Simulation summary

SnGe11 (space group R3, #146), P_Ge (site 2 of 7), 1 out of 44 | DFT-HSE06 | average DOS within approximately ±0.4 eV of the Fermi level 0.146 states/eV per atom
InB5P3As3 (space group Cm, #8), neutral v_As (next to 4 B), 36-site supercell | v2-sregTM | average DOS within approximately ±0.4 eV of the Fermi level 0.167 states/eV per atom